[PBEsol ΔSCF on r2SCAN+rVV10 geometries] p(2×2)-O/Ir(111) (0.25 ML, fcc hollow), I atom (in HfI3; bonded to Hf) of reacted HfI4 (split into HfI3 (on Ir and O) and I (on Ir)), coverage 0.98 × 10¹⁴ cm⁻² (remark: not checked against measurements; other products may be lower; a charge-transfer final state, so the main line may lie higher): core-level I 3d5/2 binding-energy shift (relative to I bonded to Hf in gaseous HfI4, after adding the adsorbate-free surface's work function) = -1.71 eV